First-principles data

[r2SCAN] cubic AuPtCa₂ (No. 225): unscreened Drude plasma frequency ħω_p = 5.99 eV, lowest bulk plasmon energy = 5.69 eV, localised surface plasmon Q factor (−ε_1/ε_2) for 633 nm light = 0.53, percentage of solar radiation absorbed by an opaque slab = 37 %, visible light transmittance of a 10 nm film = 31 %, mean imaginary part of the interband dielectric function from 800 to 2500 nm = 5.6
[r2SCAN] Y2PtZn (P21/m): unscreened Drude plasma frequency ħω_p = 3.18 eV, unscreened plasma energy (minimum over polarisation directions) = 2.70 eV, lowest bulk plasmon energy = 12.88 eV, localised surface plasmon Q factor (−ε_1/ε_2) for 633 nm light = 0.61, percentage of solar radiation absorbed by an opaque slab = 38 %, visible light transmittance of a 10 nm film = 38 %
[r2SCAN] cubic RuMn₄Mo (No. 216): unscreened Drude plasma frequency ħω_p = 1.88 eV, lowest bulk plasmon energy = 9.80 eV, percentage of solar radiation absorbed by an opaque slab = 39 %, visible light transmittance of a 10 nm film = 13 %, mean imaginary part of the interband dielectric function from 800 to 2500 nm = 51
[r2SCAN] monoclinic Zn₂AuLa₈ (No. 12): unscreened Drude plasma frequency ħω_p = 2.34 eV, unscreened plasma energy (minimum over polarisation directions) = 2.05 eV, lowest bulk plasmon energy = 10.59 eV, localised surface plasmon Q factor (−ε_1/ε_2) for 633 nm light = 0.53, percentage of solar radiation absorbed by an opaque slab = 32 %, visible light transmittance of a 10 nm film = 21 %